Cs4Mn2PdF12 (I4_1/amd) (at T = 300 K) was studied in r²SCAN+U, where its κph equals 0.72 W/(m K), its lattice thermal conductivity κ_pure of isotopically pure material equals 0.72 W/(m K), its lattice thermal conductivity including grain-boundary scattering (100 nm grains) equals 0.65 W/(m K), its lattice contribution to the thermal diffusivity equals 0.36 mm²/s, its ρc_v equals 1.97 MJ/(m³ K) and its heat-capacity-weighted anharmonic phonon linewidth as a percentage of frequency equals 7.1.
Within GGA-PBEsol, GdCo2B2 (I4/mmm) is found to have a current-weighted average electron MFP ⟨ℓ⟩ at 300 K of 11 nm and a spin polarisation of the current towards the majority spin of 6 %.
Within HSE, the O 1s core level of La10Si8O3 (P6/mmm) is found to have an electron binding energy with the Fermi level taken as zero of 529.54 eV.
Within r²SCAN + spin-orbit coupling, free carriers (electrons) in PrTeCl (P4/nmm) (remark: The undoped crystal's own electrons and holes change the coefficient by 10 μV/K or more up to 10¹⁸ per cm³ at 600 K and up to 10¹⁹ at 900 K, and the second set's often at heavier doping and lower temperature too. Those values hang on the gap, and on giving electrons and holes the same relaxation time. r2SCAN usually makes a gap too narrow. In the DFT code and without spin-orbit coupling, HSE06 gives these bands a gap of 1.01 eV) is found to have an absolute Seebeck coefficient S(T = 300 K) at doping level N = 1e+18 cm⁻³ of -382 μV K⁻¹, an absolute Seebeck coefficient S(T = 300 K) at doping level N = 1e+19 cm⁻³ of -193 μV K⁻¹ and an absolute Seebeck coefficient S(T = 300 K) at doping level N = 1e+20 cm⁻³ of -58 μV K⁻¹.
Within r²SCAN, CuGa5S8 (P-42m) is found to have an averaged Cu self-IFC of 66 N/m, an averaged Ga self-IFC of 179 N/m and an averaged S self-IFC of 156 N/m.
Sr2Ca3As4 (P2_1/c) (at T = 600 K) was studied in r²SCAN+rVV10, where its κph equals 0.88 W/(m K), its lattice thermal conductivity κ_pure of isotopically pure material equals 0.88 W/(m K), its lattice thermal conductivity including grain-boundary scattering (100 nm grains) equals 0.78 W/(m K), its lattice contribution to the thermal diffusivity equals 0.57 mm²/s, its ρc_v equals 1.55 MJ/(m³ K) and its heat-capacity-weighted anharmonic phonon linewidth as a percentage of frequency equals 4.3.
Holes in MgHgSe2 (Pmn21) was studied in r²SCAN + spin-orbit coupling (remark: The undoped crystal's own electrons and holes change the coefficient by 10 μV/K or more up to 10¹⁸ per cm³ at 900 K, and the second set's often at heavier doping and lower temperature too. Those values hang on the gap, and on giving electrons and holes the same relaxation time. r2SCAN usually makes a gap too narrow. HSE06 gives these bands a gap of 1.31 eV), where its absolute Seebeck coefficient S(T = 300 K) at doping level N = 1e+18 cm⁻³ equals 522 μV K⁻¹, its absolute Seebeck coefficient S(T = 300 K) at doping level N = 1e+19 cm⁻³ equals 324 μV K⁻¹, its absolute Seebeck coefficient S(T = 300 K) at doping level N = 1e+20 cm⁻³ equals 130 μV K⁻¹ and its absolute Seebeck coefficient S(T = 300 K) at doping level N = 1e+21 cm⁻³ equals 29 μV K⁻¹.
Hf2Mn (Fd-3m) was studied in r²SCAN, where its Hf root mean square displacement (1D RMSD) at 298 K equals 0.072 Å and its Mn root mean square displacement (1D RMSD) at 298 K equals 0.077 Å.